DFT results

compound & symmetry & system & theory & result \\
\hline
HfZrN2 & P-6m2 & (11-20) surface, 6.3 Å film & PBE & electron work function 3.72 eV \\
CdCl2-type cobalt chloride & - & ultrathin sheet, 3 monolayers & WC & E$_{vac}$ − E$_{VBM}$ 6.19 eV \\
Ga$_4$Ti$_2$Y & I4/mmm, tetragonal & - & r2SCAN+rVV10 & electronic DOS in a window of about ±0.4 eV centered on the Fermi energy 0.687 states/eV per atom \\
Al$_3$ScO$_6$ & R3, rhombohedral & - & PBE & lattice constant a 4.959 Å; c lattice constant 13.36 Å \\